Simulation summary

otherwise clean InSb(110), reaction AsH2C(CH3)3(g) + CH3* → AsHC(CH3)3* + CH4(g) (exchange with a surface group; the molecule's H atom bonds to the surface group's C atom, and the rest of the molecule stays on the surface) at a surface In atom, a neighbouring Sb bears H, 1.80 nm² cell; transition-state theory on ωB97M-V//r2SCAN+rVV10 (remark: not checked against measurements); log10(k/s⁻¹) from the adsorbed state at 300 °C 0.7; log10(k/s⁻¹) from the adsorbed state at 400 °C 2.5; log10(k/s⁻¹) from the adsorbed state at 500 °C 3.8
α-cristobalite SiO2(101) with a single-silanol surface concentration of 4.9 × 10¹⁴ cm⁻², reaction Mg-O-H* + AlMe3 → Mg-O-AlMe2* + CH4 (next cycle's ligand exchange; following O-H* + MgCp2 → O-Mg(C5H5)* + CpH and then O-Mg(C5H5)* + H2O → O-Mg(OH)* + CpH; the grafted Mg is bonded to two O and one OH of the surface), 1.63 nm² cell; transition-state theory on rev-vdW-DF2//r2SCAN+rVV10 (remark: r2SCAN+rVV10 missed its lab check on barriers; other bonds change too; the reference surface relaxed to a lower form; the starting fragment isn't quite the equation's; the surface rearranged as it relaxed); log10(k/s⁻¹) from the adsorbed state at 100 °C -0.6; log10(k/s⁻¹) from the adsorbed state at 200 °C 2.2; log10(k/s⁻¹) from the adsorbed state at 300 °C 4.1; log10(k/s⁻¹) from the adsorbed state at 400 °C 5.4
CoCl2(10-14) with one added CoCl2 unit, ligand transfer Cl* + H(Me2amd) → Me2amd* + HCl (Me2amd = N,N'-dimethylacetamidinate), which hands Me2amd to the added Co atom (originally bonded to 4 Cl), 1.49 nm² cell; transition-state theory on rev-vdW-DF2//r2SCAN+rVV10 (remark: r2SCAN+rVV10 missed its lab check on barriers); log10(k/s⁻¹) from the adsorbed state at 150 °C -2.7; log10(k/s⁻¹) from the adsorbed state at 250 °C 0.6; log10(k/s⁻¹) from the adsorbed state at 350 °C 2.8
H-covered Si(001)-(2×1) with unrebonded SB step edges, apart from the reacting sites, reaction Si3H8(g) → SiH(SiH3)2* + H* (dissociative adsorption) at two neighbouring atoms of a step's edge (bare Si and bare Si), 4.73 nm² cell; transition-state theory on rev-vdW-DF2//r2SCAN+rVV10 (remark: r2SCAN+rVV10 missed its lab check on barriers; a spin crossing wasn't calculated; its electronic state is in doubt); log10(k/s⁻¹) from the adsorbed state at 800 °C 11.4; log10(k/s⁻¹) from the adsorbed state at 1000 °C 11.7
hydroxylated hexagonal La2O3(0001), with 10.0 OH per nm², reaction O-TiCl3* + H2O → O-TiCl2(OH)* + HCl (co-reactant's ligand exchange; following O-H* + TiCl4 → O-TiCl3* + HCl; the grafted Ti is bonded to one O and two OH of the surface), 1.20 nm² cell; transition-state theory on HSE06-D3(BJ)//r2SCAN+rVV10 (remark: r2SCAN+rVV10 missed its lab check on barriers; the barrier may be largely the molecule's release from another site; the products lie above the transition state); log10(k/s⁻¹) from the adsorbed state at 400 °C 6.9
hydroxylated α-Al2O3(0001), with 15.3 bridging OH per nm², reaction O-H* + Ge(OEt)4 → O-Ge(OEt)3* + EtOH (first ligand exchange), 1.37 nm² cell; transition-state theory on r2SCAN+rVV10 (remark: this method missed its lab check on barriers; the products lie above the transition state); log10(k/s⁻¹) from the adsorbed state at 100 °C 9.3; log10(k/s⁻¹) from the adsorbed state at 200 °C 10.0; log10(k/s⁻¹) from the adsorbed state at 300 °C 10.5; log10(k/s⁻¹) from the adsorbed state at 400 °C 10.8
H-covered Si0.5Ge0.5(100) surface (2×1, 1 H on each dimer atom), etch step (*Ge)2(*GeH)Si(OH) + H2O(g) → (*Ge)2Si(OH)2 + *GeH2 (H2O breaking the Si-Ge dimer bond), at the Si that starts bonded to O at 1.66, Ge at 2.39, Ge at 2.39 and Ge at 2.46 Å, whose 2.46 Å bond breaks, 1.22 nm² cell; transition-state theory on HSE06-D3(BJ)//r2SCAN+rVV10 (remark: r2SCAN+rVV10 missed its lab check on barriers; one random arrangement of the alloy); log10(k/s⁻¹) for barrier crossing from the adsorbed state at 25 °C -9.5; log10(k/s⁻¹) for barrier crossing from the adsorbed state at 250 °C -0.4; log10(k/s⁻¹) for barrier crossing from the adsorbed state at 600 °C 4.5
β-Si3N4(0001) with respective NH2 and NH surface densities of 6.0 and 6.0 nm⁻², reaction N-H* + N-Zr(NMe2)3* → (N)2Zr(NMe2)2* + HNMe2 (later ligand exchange; following N-H* + Zr(NMe2)4 → N-Zr(NMe2)3* + HNMe2; the grafted Zr is bonded to one NH and one NH2 of the surface), 1.50 nm² cell; transition-state theory on RPBE//r2SCAN+rVV10 (remark: r2SCAN+rVV10 missed its lab check on barriers; may be largely strain); barrier-crossing rate constant at 100 °C expressed as log10(k/s⁻¹) 4.0; barrier-crossing rate constant at 200 °C expressed as log10(k/s⁻¹) 5.9; barrier-crossing rate constant at 300 °C expressed as log10(k/s⁻¹) 7.1; barrier-crossing rate constant at 400 °C expressed as log10(k/s⁻¹) 8.0
hydroxylated monoclinic HfO2(-111), with 2.3 terminal OH and 2.3 bridging OH per nm², reaction O-H* + O-Zr(OH)3* → (O)2Zr(OH)2* + H2O (condensation; following O-H* + ZrCl4 → O-ZrCl3* + HCl and then O-ZrCl3* + H2O → O-ZrCl2(OH)* + HCl and then O-ZrCl2(OH)* + H2O → O-ZrCl(OH)2* + HCl and then O-ZrCl(OH)2* + H2O → O-Zr(OH)3* + HCl; the grafted Zr is bonded to two O and one OH of the surface), 1.31 nm² cell; transition-state theory on ωB97M-V//r2SCAN+rVV10 (remark: not checked against measurements; the products lie above the transition state); decadic logarithm of the kinetic constant for passing over the barrier, k in s⁻¹, at 100 °C -1.8; decadic logarithm of the kinetic constant for passing over the barrier, k in s⁻¹, at 200 °C 1.0; decadic logarithm of the kinetic constant for passing over the barrier, k in s⁻¹, at 300 °C 2.8; decadic logarithm of the kinetic constant for passing over the barrier, k in s⁻¹, at 400 °C 4.1
H/Ge(110) surface, H-covered everywhere but the reaction site, reaction PH2* + H* → PH* + H2(g) (elimination from an adsorbed fragment; the group's H leaves with the other site's H) at two bonded surface atoms (Ge-PH2 and Ge-H), 1.36 nm² cell; transition-state theory on r2SCAN+rVV10 (remark: not checked against measurements); decadic logarithm of the kinetic constant for passing over the barrier, k in s⁻¹, at 300 °C -3.4; decadic logarithm of the kinetic constant for passing over the barrier, k in s⁻¹, at 400 °C -0.8; decadic logarithm of the kinetic constant for passing over the barrier, k in s⁻¹, at 500 °C 1.1
otherwise clean AlAs(110), reaction CH3* → CH2* + H* (decomposition of an adsorbed fragment; the group's H moves to a surface Al atom that is two bonds from its site, and its C atom bonds to a surface As atom that is bonded to its site) at two bonded surface atoms (Al-CH3 and As-H), 1.36 nm² cell; transition-state theory on RPBE//r2SCAN+rVV10 (remark: r2SCAN+rVV10 missed its lab check on barriers); barrier-crossing rate constant at 400 °C expressed as log10(k/s⁻¹) -9.0; barrier-crossing rate constant at 550 °C expressed as log10(k/s⁻¹) -5.0; barrier-crossing rate constant at 700 °C expressed as log10(k/s⁻¹) -2.3
clean Al0.25Ga0.75N(0001) with N adatoms, reaction 2 N (adatoms) → N2(g) (desorption of a group V dimer) at two adatoms in neighbouring hollows (bare N and bare N), not counting the cost of moving one adatom there from the 2×2 pattern, 1.04 nm² cell; transition-state theory on HSE06-D3(BJ)//r2SCAN+rVV10 (remark: not checked against measurements; a higher saddle may lie on the way; a spin crossing wasn't calculated; its electronic state is in doubt; one random arrangement of the alloy); decadic logarithm of the kinetic constant for passing over the barrier, k in s⁻¹, at 700 °C -0.5; decadic logarithm of the kinetic constant for passing over the barrier, k in s⁻¹, at 900 °C 1.9; decadic logarithm of the kinetic constant for passing over the barrier, k in s⁻¹, at 1100 °C 3.6
Cl-covered Ge(001)-2×1, reaction SiH2(g) + Cl* → SiH2Cl* (insertion in a surface bond) at a surface Sn atom next to Ge, 2.56 nm² cell; transition-state theory on ωB97M-V//r2SCAN+rVV10 (remark: not checked against measurements; a lower path may exist); log10(k/s⁻¹) from the adsorbed state at 300 °C 11.1; log10(k/s⁻¹) from the adsorbed state at 400 °C 11.3; log10(k/s⁻¹) from the adsorbed state at 500 °C 11.4
alpha-AlF3 (01-12) slab with one surplus AlF3 formula unit on the surface, ligand transfer F* + TiCl4 → Cl* + TiFCl3, which hands Cl to the added Al atom (originally bonded to 5 F; already with 2 Cl in place of as many F), 1.92 nm² cell; transition-state theory on rev-vdW-DF2//r2SCAN+rVV10 (remark: r2SCAN+rVV10 missed its lab check on barriers; a higher saddle may lie on the way; a lower path may exist; other bonds change too; the barrier may be largely the molecule's release from another site; the products lie above the transition state); log10(k/s⁻¹) from the adsorbed state at 150 °C 4.9; log10(k/s⁻¹) from the adsorbed state at 250 °C 6.5; log10(k/s⁻¹) from the adsorbed state at 350 °C 7.6
δ-ZnCl2(100) surface, ligand transfer Cl* + Zn(C2H5)2 → C2H5* + ZnCl(C2H5), which hands C2H5 to a top Zn atom (originally bonded to 4 Cl), 1.82 nm² cell; transition-state theory on r2SCAN+rVV10 (remark: this method missed its lab check on barriers; a lower path may exist; the products lie above the transition state; the saddle may be that of another motion); log10(k/s⁻¹) from the adsorbed state at 150 °C 4.0; log10(k/s⁻¹) from the adsorbed state at 250 °C 5.5; log10(k/s⁻¹) from the adsorbed state at 350 °C 6.6
hydroxylated wurtzite ZnO(10-10), with 3.0 terminal OH, 3.0 bridging OH and 3.0 H2O per nm², etch step *Zn + *OH + HF(g) → *Zn-F + H2O(g) (HF turning OH into H2O), 1.34 nm² cell; transition-state theory on rev-vdW-DF2//r2SCAN+rVV10 (remark: not checked against measurements; the products lie above the transition state); log10(k/s⁻¹) for barrier crossing from the adsorbed state at 25 °C 9.2; log10(k/s⁻¹) for barrier crossing from the adsorbed state at 250 °C 10.7; log10(k/s⁻¹) for barrier crossing from the adsorbed state at 600 °C 11.4
clean GaP(110), reaction Te (adatom) + P (top layer) → Te (top layer) + P (adatom) (an adatom's exchange into the top layer), 1.25 nm² cell; transition-state theory on r2SCAN+rVV10 (remark: not checked against measurements); decadic logarithm of the kinetic constant for passing over the barrier, k in s⁻¹, at 400 °C 4.9; decadic logarithm of the kinetic constant for passing over the barrier, k in s⁻¹, at 550 °C 6.4; decadic logarithm of the kinetic constant for passing over the barrier, k in s⁻¹, at 700 °C 7.4